{"formula": "orthorhombic RbLiAc2S4", "sg": "Cmcm", "xc": "r2SCAN+rVV10", "Rb 4p orbital occupancy per atom": 6.0, "Rb 4p-band center vs. VBM (occupied states) [eV]": -9.65, "Ac 6d orbital occupancy per atom": 1.8, "Ac 5f orbital occupancy per atom": 0.5, "Ac 5f-band center vs. VBM (occupied states) [eV]": -1.82, "S 3p orbital occupancy per atom": 4.8}
{"formula": "triclinic C10H8BCl2N2", "sg": "P-1", "xc": "r2SCAN+rVV10", "N 2p orbital occupancy per atom": 3.0, "N 2p-band center vs. VBM (occupied states) [eV]": -7.34, "Cl 3p orbital occupancy per atom": 5.3, "Cl 3p-band center vs. VBM (occupied states) [eV]": -4.71}
{"formula": "triclinic C18H12Lu2O14", "sg": "P-1", "xc": "r2SCAN+rVV10", "Lu 5d orbital occupancy per atom": 1.2, "Lu 5d-band center vs. VBM (occupied states) [eV]": -4.19, "Lu 4f orbital occupancy per atom": 14, "Lu 4f-band center vs. VBM (occupied states) [eV]": -1.99, "H 1s orbital occupancy per atom": 0.6, "H 1s-band center vs. VBM (occupied states) [eV]": -5.63}
{"formula": "Pu3BrCl7", "sg": "P3m1", "xc": "r2SCAN+rVV10", "Pu 6d orbital occupancy per atom": 1.5, "Pu 5f orbital occupancy per atom": 5.5, "band center ε_5f − EF of occupied Pu states [eV]": -1.09, "Br 4p orbital occupancy per atom": 5.2, "band center ε_4p − EF of occupied Br states [eV]": -4.97, "Cl 3p orbital occupancy per atom": 5.3}